Simulation summary

- 4H-SiC(0001) with a Sc overlayer: r²SCAN interface energy -0.70 J m⁻²
- FeS2(100)/BaWO4(001) heterojunction: r²SCAN+rVV10 with HSE06 band edges barrier height for holes going from FeS2 to BaWO4 2.62 eV, barrier height for electrons going from BaWO4 to FeS2 -1.35 eV